Within r2SCAN+rVV10, C20H16Br2Fe2 in P21/c, #14 is found to have a C–H nearest-neighbor distance of 1.08 Å, a C–C nearest-neighbor distance of 1.42 Å, a C–Br nearest-neighbor distance of 1.89 Å and a Fe–C nearest-neighbor distance of 2.00 Å.